ZrCu5Al7 in No. 5, neutral Zr_{Al} (next to 9 Al, 4 Cu and 1 Zr), 26-atom host supercell, chemical potentials taken from the elemental phases
functional: hybrid DFT (HSE06)
remark: doubtful: it includes the strain energy of another functional's geometry
formation energy E_f: 0.82 eV

V2CS2 in No. 166
functional: r2SCAN+D3(BJ)
average DOS within approximately ±0.4 eV of the Fermi level: 0.357 states/eV per atom

1T-PtSe2 in No. 164, Re_{Pt}, 1 in every 9 substituted
functional: SCAN+rVV10
average DOS within approximately ±0.4 eV of the Fermi level: 0.145 states/eV per atom
spin polarization near the Fermi level: -33.52 %
net spin magnetic moment per cell: 2.986 Bohr magnetons
largest single-site spin moment (m_max): 2.233 Bohr magnetons

Ni7Zn3 in C2/m, Al substituting for Ni (site 2 of 4), 7.14% Al
functional: BEEF-vdW
average DOS within approximately ±0.4 eV of the Fermi level: 0.953 states/eV per atom
spin polarization near the Fermi level: -10.07 %
net spin magnetic moment per cell: 1.093 Bohr magnetons
largest single-site spin moment (m_max): 0.147 Bohr magnetons

Hf2Nb2TiC5 in No. 160, Ag_{Ti}, 1 in every 4 substituted
functional: DFT (r2SCAN)
ΔE_sub: 7.61 eV

CoCuAl4 in No. 156, neutral V_{Al} (next to 12 Al), 24-atom host supercell, chemical potentials taken from the elemental phases
functional: hybrid DFT (HSE06)
remark: doubtful: it includes the strain energy of another functional's geometry
formation energy E_f: 0.52 eV

Zr2ZnSi in No. 38, neutral V_{Zr} (next to 4 Si and 3 Zn), 28-site supercell
functional: DFT (PBEsol)
average DOS within approximately ±0.4 eV of the Fermi level: 0.740 states/eV per atom

Nb4Cr4Sn in No. 44
functional: PET-OMat-S (machine-learned potential)
E_f: 0.11 eV/atom

La2Ir2O7 in Fd-3m, S substituting for O (next to 4 La), 1 in 28
functional: DFT (PBEsol)
remark: doubtful: the cell isn't fully relaxed
average DOS within approximately ±0.4 eV of the Fermi level: 0.420 states/eV per atom

HfZr3NbN5 in No. 44, (010) surface, 4.5 Å thick
functional: SevenNet-l3i5 (machine-learned potential)
surface energy: 1.21 J/m²

Sr2Pt3Zn6 in No. 189
functional: PET-OMat-S (machine-learned potential)
V/N: 20.4 Å^3/atom

W2Mo5 in No. 139, neutral V_{Mo} (next to 4 Mo and 4 W), W-rich case, periodic cell with 35 atoms
functional: SevenNet-l3i5 (machine-learned potential)
formation energy E_f: 3.16 eV